DFT results

Formula & Symmetry & System & Theory & Remark & Result \\
\hline
ferroelectric LiTaO₃ & R3c & Tiᵢ defect & HSE06 & - & nearest-neighbour Ti–O distance, charge state +2 1.99 Å \\
NH₂/NH-terminated amorphous Si₃N₄ (4.3 NH₂/nm², 4.3 NH/nm²) & - & tricarbonyl(cycloheptatriene)molybdenum adsorbed on a full inhibitor layer of butanal (bound by butanal → C4H8O*; 0.9 per nm²), cell footprint 1.16 nm² & transition-state theory on optB88-vdW//r²SCAN+rVV10 & not checked against measurements; one patch of a glass that a learned potential made; the slab has a lower form; with estimated vibrations & molecular desorption activation energy from the local Arrhenius slope at 250 °C 0.98 eV; log10(k_des/s⁻¹) for molecular desorption at 150 °C 6.2; log10(k_des/s⁻¹) for molecular desorption at 250 °C 8.5; log10(k_des/s⁻¹) for molecular desorption at 350 °C 10.0 \\
gas-phase dissociation tBuSH⁺ → tBu⁺ + SH & - & parent molecule: tert-butanethiol & ωB97M-V//ωB97X-D3(BJ) & not checked against measurements & dissociation energy at 0 K 0.74 eV \\
Ga₂O₃ in non-crystalline form & - & reaction Ga-O + H2O → Ga-OH + H-O of one molecule with one Ga-O bond, one bond chosen as representative, 1.84 Å long, coordination 4 O at the attacked Ga and 3 Ga at the leaving O, angles to the bond at that O 114° and 114° & PBE0-D3(BJ) on r²SCAN+rVV10 geometries & the same calculation in r2SCAN+rVV10 missed its lab check on reaction energies; a learned potential made the glass; other bonds change too; the search is unsure in glasses with a metal; the attacked bond doesn't fully break & ΔE_rxn (vs. free molecule + empty glass, negative = favourable) -0.04 eV \\
α-Al₂O₃ (0001) (hydroxylated, bridging OH: 15.3 nm⁻²) & - & surface O atom (bonded to 2 Al, and to Si of the adsorbate; accepting an H bond from O; 0.1 Å above the adsorbate-free surface's top heavy atom) beside the adsorbed product of the step O-H* + SiH2Cl2 → O-SiH2Cl* + HCl, surface coverage 0.73 nm⁻² & r²SCAN on r²SCAN+rVV10 geometries & the product may have lower forms & ground-state Bader charge of O -1.63 e; Bader charge of O with the core hole (hole charge included) -0.94 e \\
clean (110) surface of NiAl & - & surface Al atom (bonded to 6 Ni and 3 Al, and to N of the adsorbate; 0.1 Å above the adsorbate-free surface's top heavy atom) beside intact adsorbed benzotriazole, surface coverage 1.08 nm⁻² & r²SCAN ΔSCF on r²SCAN+rVV10 geometries & its lab check passed, but had no case like this; its calibration, in a metal, may not carry over & aluminum 2p3/2 electron binding energy below the Fermi level after calibration against a single experimental peak 72.82 eV \\
O vacancy near the interface of a Hf₀.₅Zr₀.₅O₂ and SiO₂ bilayer on Si(001), Hf₀.₅Zr₀.₅O₂ outermost & - & 2.6 Å into the amorphous SiO2 from interface 3, the second interface of SiO2 with Hf0.5Zr0.5O2, at a site bonded to 1 Hf + 1 Si & HSE06 & one site in one model; this method missed its lab check & effective electron correlation energy, U_eff, of the defect in charge state +1 0.02 eV \\
isolated neutral Cu–Pb atom pair & - & lowest potential curve found, separated-atom asymptote set to zero & scalar-relativistic MP2 & not checked against measurements; lacks spin-orbit coupling, which matters here & potential energy of interaction with the atoms 1.6 Å apart 11.41 eV; potential energy of interaction with the atoms 1.8 Å apart 3.181 eV; potential energy of interaction with the atoms 2 Å apart -0.216 eV; potential energy of interaction with the atoms 2.2 Å apart -1.489 eV \\